{"formula": "RaCr2Bi2", "sg": "I4/mmm", "case": "at 1.5 GPa", "xc": "TM", "DOS near EF (about ±0.2 eV) [states/eV per atom]": 0.564, "max. atomic spin moment ms [μB]": 3.702}
{"formula": "ZrNi6Zn", "sg": "P-6m2", "xc": "PBEsol", "DOS near EF (about ±0.2 eV) [states/eV per atom]": 1.155, "spin polarization near the Fermi level [%]": -6.93, "max. atomic spin moment ms [μB]": 0.035}